Si(100)-2×1 with the dangling bond of every dimer atom saturated by one H, etch step (*Si)2(*SiH)SiH + HCl(g) → (*Si)(*SiH)SiHCl + *SiH (HCl breaking the Si-Si back bond; biaxially strained by +2%), cell area 1.23 nm² by r2SCAN+rVV10 => final-state length of the newly formed Si–Cl bond 2.08 Å, final-state length of the newly formed Si–H bond 1.48 Å
Si0.5Ge0.5(100)-(2×1), with one Cl on each dimer atom, etch step (*Ge)2(*GeCl)SiCl + HCl(g) → (*Ge)(*GeCl)SiCl2 + *GeH (HCl breaking the Si-Ge back bond), at the Si that starts bonded to Cl at 2.04, Ge at 2.38, Ge at 2.39 and Ge at 2.46 Å, whose 2.38 Å bond breaks, 1.22 nm² cell by r2SCAN+rVV10 (remark: one random arrangement of the alloy) => final-state length of the newly formed Si–Cl bond 2.05 Å, final-state length of the newly formed Ge–H bond 1.54 Å
hydroxylated (101) face of α-cristobalite (SiO2) bearing 4.9 Q³ silanols per nm², etch step (*O)3SiBr + HCl(g) → (*O)2SiBrCl + *OH (HCl breaking the Si-O back bond), cell area 1.63 nm² by r2SCAN+rVV10 => final-state length of the newly formed Si–Cl bond 2.03 Å, final-state length of the newly formed O–H bond 0.96 Å